DFT results

We ran PET-MAD-S 1.6 (machine-learned potential) on Co2Al5 (P63/mmc) (+2.4% biaxial strain in the (0001) plane, other dimensions held) and found that its ΔE vs. the undeformed cell is 13.73 meV atom⁻¹ and its avg. in-plane stress (+ = tension) is 6.480 GPa.
We ran PET-OMat-S+D3(BJ) (machine-learned potential) on Ta2O5 (Cmmm) (+4.5% uniaxial strain along [001], other dimensions held) and found that its ΔE vs. the undeformed cell is 54.87 meV atom⁻¹ and its uniaxial stress (tension positive) is 26.00 GPa.